[GFN1-xTB (tight binding)] Ge5Si5C4 (No. 160), at a pressure of 2 GPa: density of states N(E) averaged over approximately E_F ± 0.4 eV = 0.148 states/eV per atom